1. rhombohedral ordered AuAl0.5Ga0.5O2 (R-3m, rhombohedral): GAM hole mass (harmonic mean over directions) 0.609 m_e, shear modulus (Hill average) 59.34 GPa, Young's modulus (Hill average) 155.8 GPa, elastic constant C11 229.7 GPa, elastic constant C12 81.83 GPa
2. tetragonal BiSbO4 (I4_1/amd, tetragonal): LAK hole mass (harmonic mean over directions) 0.756 m_e
3. Ba2AsTaO6 (Fm-3m): WC hole mass (harmonic mean over directions) 0.333 m_e
4. monoclinic Sr2CaCl6 (C2/m, monoclinic): GGA-PBEsol hole mass (harmonic mean over directions) 2.324 m_e, shear modulus (Hill average) 8.28 GPa, Young's modulus (Hill average) 21.25 GPa, median energy of the optical transitions 8.910 eV, Poisson's ratio (Hill average) 0.283
5. MgHgZnSe3 (Imm2): HLE17 hole mass (harmonic mean over directions) 0.415 m_e
6. CsKZn2P2 (P-3m1): GGA-PBEsol hole mass (harmonic mean over directions) 0.189 m_e, shear modulus (Hill average) 27.50 GPa, Young's modulus (Hill average) 67.02 GPa, elastic constant C11 111.1 GPa, elastic constant C12 31.42 GPa
7. cubic ordered SrZr0.5Ti0.5O3 (Fm-3m, cubic): r²SCAN+rVV10 hole mass (harmonic mean over directions) 1.207 m_e
8. monoclinic K2OsO2F4 (C2/m, monoclinic): GGA-PBEsol (remark: doubtful: two programs disagree under PBEsol) hole mass (harmonic mean over directions) 8.420 m_e
9. C10H10Br4N2Pt (C2/m), +1.5% shear strain between [001] and [010]: rVV10 (remark: doubtful) hole mass (harmonic mean over directions) 2.692 m_e
10. rhombohedral SrB2PtO6 (R-3, rhombohedral), biaxial ε∥ = -3.6%, (0001) plane: LDA hole mass (harmonic mean over directions) 2.129 m_e, energy relative to the unstrained cell 19.90 meV/atom, mean in-plane stress, positive in tension -8.008 GPa
11. LaLiCdAs2 (P3m1), +1.5% biaxial strain in the (0001) plane, other dimensions held: r²SCAN hole mass (harmonic mean over directions) 0.261 m_e, energy relative to the unstrained cell 4.676 meV/atom, mean in-plane stress, positive in tension 2.011 GPa
12. monoclinic HfSn2Se6 (C2/m, monoclinic): r²SCAN+rVV10 (remark: doubtful) hole mass (harmonic mean over directions) 0.550 m_e
13. tetragonal K3Tl2AuO2Te (P-4m2, tetragonal): r²SCAN+D3(BJ)-ATM (remark: doubtful) hole mass (harmonic mean over directions) 0.846 m_e
14. triclinic C32H30O8S2 (P-1, triclinic), at 2 GPa: HSE06+D3(BJ) (remark: doubtful) hole mass (harmonic mean over directions) 5.858 m_e
15. orthorhombic Cd5HgSTe5 (Pmm2, orthorhombic): r²SCAN hole mass (harmonic mean over directions) 0.183 m_e, median energy of the optical transitions 4.373 eV
16. C3H6N8 (P-1), at 4 GPa: r²SCAN+D3(BJ)-ATM hole mass (harmonic mean over directions) 2.893 m_e